Simulation summary

Crystal & Case & Theory & Remark & Mean static electronic polarisability [Å³] \\
\hline
gaseous GaMe(vinyl) & name: methyl(vinyl)gallium & ωB97M-V without VV10//ωB97X-D3(BJ) & not checked against measurements & 11.4 \\
gaseous SiI3 & name: triiodosilyl radical & ωB97M-V without VV10//ωB97X-D3(BJ) & not checked against measurements & 20.6 \\
gaseous MnCpF & name: (cyclopentadienyl)fluoromanganese & ωB97M-V without VV10//ωB97X-D3(BJ) & not checked against measurements & 11.3 \\
gaseous TaF4(OtBu) & name: (tert-butoxo)tetrafluorotantalum & ωB97M-V without VV10//ωB97X-D3(BJ) & not checked against measurements & 13.9 \\
gaseous SnHMe3 & name: hydridotrimethyltin & ωB97M-V without VV10//ωB97X-D3(BJ) & not checked against measurements & 12.1 \\
gaseous FNO & name: nitrosyl fluoride & ωB97M-V without VV10//ωB97X-D3(BJ) & not checked against measurements & 2.49 \\
gaseous CF3SO3H & name: trifluoromethanesulfonic acid & ωB97M-V without VV10//ωB97X-D3(BJ) & not checked against measurements & 6.95 \\
gaseous TaF2(OH) & name: difluoro(hydroxo)tantalum & ωB97M-V without VV10//ωB97X-D3(BJ) & not checked against measurements & 8.19 \\